When the reaction W(CH3)Br* → WBr* + CH3* on W(110) is calculated with harmonic transition-state theory on RPBE//rev-vdW-DF2, the log10 of the rate constant of the forward reaction in s⁻¹ at 200 °C is 2.9, the log10 of the rate constant of the forward reaction in s⁻¹ at 300 °C is 4.6, the log10 of the rate constant of the forward reaction in s⁻¹ at 400 °C is 5.9 and the lg(k_rev/s⁻¹) at 300 °C, site-normalised, unit coverages is 4.6.
When a free-standing (001) slab of polar orthorhombic (Pca21) HfO2 with 6 cation layers (polar axis c, 1×2 cell, with 2 × (OH⁻ added on the positive face and H⁺ added on the negative face), doped with 1 La for Hf and 1 F for O per 52 Å² cell, dopants in the middle layers) is calculated with r²SCAN on r²SCAN+rVV10 geometries (remark: not checked against measurements), the solution energy (taking up hexagonal La2O3 and HF and giving off monoclinic HfO2 and H2O) is -0.886 eV per La.
We ran DD-RSH-CAM on vanadium (V, which isn't a vacancy) on B's site in h-BN (P63/mmc) and found that its shortest V–N bond length, q = -1 is 1.94 Å, its vanadium displacement from the lattice site in the -1 charge state is 1.19 Å, its shortest V–N bond length, q = -2 is 1.93 Å and its vanadium displacement from the lattice site in the -2 charge state is 1.12 Å.
When the reaction SiHCl3(g) → SiCl3* + H* (dissociative adsorption) at two bonded surface atoms (bare Ge and bare Ge) on hydrogen-passivated germanium (110) surface outside the reaction site (periodic surface cell, 1.36 nm²) is calculated with r²SCAN+rVV10, the transition-state interatomic distance of the Si–Ge bond made in the reaction is 2.92 Å, the transition-state interatomic distance of the H–Ge bond made in the reaction is 1.79 Å, the TS bond length of the Si–H bond that is cleaved is 1.62 Å and the lower bound on the imaginary frequency of the transition state is 136 cm^-1.